Simulation summary

With MACE-MPA-0 (machine-learned potential), we obtain for CHf₄N₅Nb₂ [P3̄m1] a shear modulus (Hill average) of 165.1 GPa, a Young's modulus (Hill average) of 416.0 GPa, an elastic constant C11 of 535.6 GPa, an elastic constant C12 of 177.1 GPa, an elastic constant C13 of 159.6 GPa and an elastic constant C33 of 535.5 GPa.
With PET-MAD-S 1.6+D3(BJ) (machine-learned potential), we obtain for ordered AlP₀.₅Sb₀.₅ [Cm] a shear modulus (Hill average) of 33.84 GPa and a Young's modulus (Hill average) of 86.39 GPa.
Calculations on AlMn₂Zn [P4/mmm] with PET-OMat-S (machine-learned potential) yield a shear modulus (Hill average) of 82.23 GPa, a Young's modulus (Hill average) of 194.8 GPa, an elastic constant C11 of 218.3 GPa, an elastic constant C12 of 39.87 GPa, an elastic constant C13 of 65.14 GPa and an elastic constant C33 of 155.0 GPa.
With MACE-MPA-0 (machine-learned potential), we obtain for TlInHf2O6 [Amm2] a shear modulus (Hill average) of 22.18 GPa, a Young's modulus (Hill average) of 57.78 GPa, a highest zone-centre vibration of the computed cell of 771.5 cm⁻¹, a Poisson's ratio (Hill average) of 0.302, a longitudinal speed of sound in a polycrystal of 3.547 km/s and a transverse speed of sound in a polycrystal of 1.888 km/s.
Calculations on As₂HfMg [I4̄2d] with SevenNet-l3i5 (machine-learned potential) yield a shear modulus (Hill average) of 10.33 GPa, a Young's modulus (Hill average) of 29.16 GPa, an elastic constant C11 of 62.67 GPa, an elastic constant C12 of 51.17 GPa, an elastic constant C13 of 50.97 GPa and an elastic constant C33 of 67.67 GPa.
Calculations on FeNi2 [I4/mmm] with SevenNet-l3i5 (machine-learned potential) yield a shear modulus (Hill average) of 61.90 GPa, a Young's modulus (Hill average) of 169.9 GPa, an elastic constant C11 of 279.1 GPa, an elastic constant C12 of 154.0 GPa, an elastic constant C13 of 223.2 GPa and an elastic constant C33 of 296.0 GPa.
With GFN1-xTB (tight binding), we obtain for zinc-blende Si₀.₅Sn₀.₅ a shear modulus (Hill average) of 23.57 GPa, a Young's modulus (Hill average) of 62.93 GPa, an elastic constant C11 of 85.28 GPa, an elastic constant C12 of 52.73 GPa, an elastic constant C44 of 30.21 GPa and a Poisson's ratio (Hill average) of 0.335.
With MACE-MPA-0 (machine-learned potential), we obtain for AuInNiSn [P3m1] a shear modulus (Hill average) of 30.34 GPa, a Young's modulus (Hill average) of 81.14 GPa, an elastic constant C11 of 113.0 GPa, an elastic constant C12 of 67.06 GPa, an elastic constant C13 of 57.84 GPa and an elastic constant C33 of 162.6 GPa.